Computed values

With r2SCAN+rVV10, we obtain for F adsorbed on clean Rh(111), coverage 5.4 nm⁻² (lateral cell area of 0.75 nm²) (remark: from a provisional projection; r2SCAN+rVV10's magnetism here may be an artefact) a mean F-Rh ICOHP (added F bonded to 3 Rh, in an fcc hollow) of -1.33 eV and a mean F-Rh bond order ICOBI (added F bonded to 3 Rh, in an fcc hollow) of 0.16.